- Si2AsP, As_P^{0} (site 1 of 3) in a sheet, 36-atom cell: DFT-PBE height between the outermost atoms 4.937 Å, mean outward shift of the defect site's first shell of neighbours 0.025 Å, largest shift of a host atom 0.047 Å
- Al2Sc5N7 (R-3m), O_N (site 4 of 4), 4.76% O: DFT-PBE theoretical widest gap near the Fermi level 0.298 eV, theoretical gap between filled and empty levels 0.000 eV
- Al4P3As (Cm), V_As^{0}, 32-atom cell: DFT-PBEsol net spin moment of the cell 1 μB, largest spin moment on one atom 0.052 μB
- C54 TiGe2 (Fddd), (010) surface, 6.4 Å film: DFT-PBEsol density of states within about 0.2 eV of the Fermi level 0.510 states/eV per atom
- Ru2Sc2Ca3SrO12 (R3): DFT-PBE volume 12.5 Å³ per atom
- zinc-blende AlAs (F-43m), (110) surface, 4.1 Å film: PBE+D4 ionization potential 5.77 eV [lab value: AlAs (F-43m): ionisation energy 6 eV]
- Mn2Co21B6 (Fm-3m), Pt substituting for Co (12-fold site), 1 in 21: DFT-PBEsol substitution energy 0.23 eV
- KSbSe2 (P2/c): rev-vdW-DF2 hole mass (harmonic mean over directions) 1.350 m_e
- NiMoSi(110) surface (F-43m), 9.9 Å film: SevenNet-l3i5 (machine-learned potential) surface energy 1.98 J/m²
- BiTeCl (P6_3mc), freestanding sheet, 3 layers: PW91 (remark: doubtful) electron affinity 6.63 eV
- CdI2-type PtSe2, freestanding sheet, 3 layers: PBE+D3(BJ) work function 4.64 eV
- rutile VO2: DFT-PBEsol lattice constant a 4.536 Å, lattice constant c 2.802 Å [lab value: a = 4.54 Å (rutile, X-ray diffraction)]
- Mg (R-3m), (11-20) surface, 9.6 Å film: PET-OMAD-S (machine-learned potential) surface energy 0.78 J/m² [lab value: Mg (P63/mmc): mean surface energy 0.79 J/m²]
- ThSi2-type BaGe2 (I41/amd), (110) surface, 8.3 Å film: DFT-PBEsol surface energy 0.62 J/m²
- Hf3SSe5 (R3), sheet, 2 layers: rSCAN mean electron mass 0.39 electron masses
- MoW3TeSe7 (Pm): PET-OMAD-S (machine-learned potential) (remark: doubtful: it includes the strain energy of another functional's geometry) energy of mixing from W3MoTe8 and W3MoSe8 in the Pm structure -5.365 meV/atom
- NiCoAs2(11-20) surface (P-3m1), 5.4 Å film: DFT-PBEsol work function 4.94 eV
- RuFe2Ni3 (P4/mmm), (110) surface, 7.1 Å film: DFT-PBEsol net moment 1.29 μB per atom
- Ni3Te2 (P21/m): DFT (r2SCAN) density of states within about 0.2 eV of the Fermi level 0.770 states/eV per atom
- IrSbTe (Pca21): DFT-PBEsol (remark: doubtful) energy of formation -0.44 eV per atom
- CrSi2-type TaGe2: DFT (LDA) density of states within about 0.4 eV of the Fermi level 0.341 states/eV per atom
- Al2GaP2As (Imm2), (010) surface, 11.7 Å film: PBEsol+D3(BJ) ionization potential 5.33 eV
- NbSi3C4 (R3m), V_Si^{0} (site 1 of 3), 32-atom cell: DFT (r2SCAN) mean outward shift of the defect site's first shell of neighbours 0.212 Å, largest shift of a host atom 0.215 Å
- 2H-SiC(10-10) surface (P6_3mc), 10.7 Å film, hydrogen-capped: DFT-PBE ionization potential 4.95 eV